Simulation summary

## *SiBrI2 → *SiBrI + *I on C54-TiSi2(111) (Si-terminated)
optB88-vdW//rev-vdW-DF2 results
remark: not checked against measurements
reaction energy (each species adsorbed separately): -0.15 eV

## amorphous HfO2 with 6.7 OH per 100 Å² of surface, reaction O-H* + HfI4 → O-HfI3* + HI at a full inhibitor layer of butylphosphonic acid (bound by BuPO3H2 + OH* → PC4H10O3* + H2O; 3.3 per nm²), less one molecule per cell,, 1.19 nm² surface unit cell, gas-phase pressure of 10 Pa
transition-state theory on r²SCAN+rVV10 results
remark: not checked against measurements; from a constrained structure, not a true saddle; one patch of a glass that a learned potential made; the products lie above the transition state; with estimated vibrations
log10 of the net rate per site in s⁻¹, ignoring competing reactions (150 °C): 0.4
log10 of the net rate per site in s⁻¹, ignoring competing reactions (250 °C): 2.8
log10 of the net rate per site in s⁻¹, ignoring competing reactions (350 °C): 2.6

## the aqueous cleavage of the Si-N bond of Si(NHSiH3)2(OH)-NHSiH3 (a cluster model of silicon nitride) by water (helped by HF), 3 further explicit waters, etchant at 1 mol/L, associative path
ωB97M-V/SMD//B3LYP-D4 results
remark: this method missed its lab check
electronic energy of the reactant complex relative to the separated reactants: -37.3 kJ/mol
electronic energy of the first transition state relative to the separated reactants (Si-O forms): -15.0 kJ/mol
electronic energy of the intermediate relative to the separated reactants (adduct): -33.8 kJ/mol
electronic energy of the second transition state relative to the separated reactants (Si-N breaks and H transfer): -30.8 kJ/mol
electronic energy of the product complex relative to the separated reactants: -88.5 kJ/mol

## Si substituting for one Al atom at a depth of 4.4 Å in Al/Ir-terminated IrAl(110)
BEEF-vdW on rescaled rev-vdW-DF2 geometries results
remark: the same calculation in rev-vdW-DF2 missed its lab check on pure metals
substitution energy (Si taken from solid Si, Al returned to solid Al): 0.99 eV